Computed values

Task: estimate the r2SCAN result for Mo$_3$HfN$_4$ (Pm-3m, no. 221).
Answer: volumetric mass density 10.34 g/cm^3, average nearest-neighbor distance ⟨d$_{NN}$⟩ 2.189 Å, a-axis length 4.378 Å and average Mo-site bond length (6 nearest neighbors) 2.189 Å

Q: What does r2SCAN+rVV10 give for CuPtPd$_2$ (P4/mmm, no. 123)?
A: The electronic density of states near the Fermi level (within about 0.2 eV) is 1.414 states/eV per atom and the Fermi velocity averaged over the Fermi surface is 2.771 10⁵ m/s.

Q: What does rev-vdW-DF2 give for Sc$_2$CAs (P6$_3$/mmc, no. 194)?
A: The electronic density of states near the Fermi level (within about 0.2 eV) is 0.254 states/eV per atom.

Task: estimate the PBEsol result for Na3Tl2InO6 (C2/m).
Answer: m$_h$* (harmonic average over directions) 1.261 m0, G$_{VRH}$ 46.49 GPa, Young's modulus E in the Hill approximation 118.6 GPa, Poisson's ratio from the Hill-averaged bulk and shear moduli 0.275 and v$_L$ (polycrystal) 4.544 km/s